Q: What does r2SCAN give for tetragonal Al3AuY (No. 107)?
A: The elastic stiffness C11 is 142 GPa, the elastic stiffness C12 is 60.6 GPa, the elastic stiffness C13 is 87.1 GPa, the elastic stiffness C33 is 142 GPa, the elastic stiffness C44 is 56.1 GPa and the elastic stiffness C66 is 59.2 GPa.

Task: estimate the r2SCAN result for ScPdCu4 (F-43m).
Answer: elastic stiffness C11 224 GPa, elastic stiffness C12 110 GPa and elastic stiffness C44 51.6 GPa

Q: What does r2SCAN give for monoclinic calcium monoaluminate (No. 4)?
A: The elastic stiffness C44 is 49.8 GPa, the elastic stiffness C55 is 62.4 GPa, the elastic stiffness C66 is 45.4 GPa, the elastic stiffness C15 is 12.8 GPa, the elastic stiffness C25 is -2.3 GPa and the elastic stiffness C35 is 5.9 GPa.

Task: estimate the r2SCAN result for double perovskite OsCa3O6.
Answer: elastic stiffness C11 204 GPa, elastic stiffness C12 106 GPa, elastic stiffness C13 77.7 GPa, elastic stiffness C22 235 GPa, elastic stiffness C23 79.7 GPa and elastic stiffness C33 218 GPa

Q: What does r2SCAN give for monoclinic Sc5PSe5 (No. 12)?
A: The elastic stiffness C44 is 40.0 GPa, the elastic stiffness C55 is 61.5 GPa, the elastic stiffness C66 is 41.3 GPa, the elastic stiffness C15 is -15.4 GPa, the elastic stiffness C25 is 2.1 GPa and the elastic stiffness C35 is 14.3 GPa.

Q: What does r2SCAN give for orthorhombic ZrBa2O3 (No. 71)?
A: The elastic stiffness C44 is 44.3 GPa, the elastic stiffness C55 is 30.9 GPa and the elastic stiffness C66 is 49.6 GPa.

Task: estimate the r²SCAN+rVV10 result for monoclinic elemental phosphorus (No. 10).
Answer: elastic stiffness C11 56.5 GPa, elastic stiffness C12 40.6 GPa, elastic stiffness C13 -0.9 GPa, elastic stiffness C22 210 GPa, elastic stiffness C23 1.9 GPa and elastic stiffness C33 43.2 GPa

Q: What does r²SCAN+U give for monoclinic VLiO2 (No. 12)?
A: The elastic stiffness C44 is 58.6 GPa, the elastic stiffness C55 is 58.0 GPa, the elastic stiffness C66 is 97.5 GPa, the elastic stiffness C15 is 18.9 GPa, the elastic stiffness C25 is -19.4 GPa and the elastic stiffness C35 is 2.0 GPa.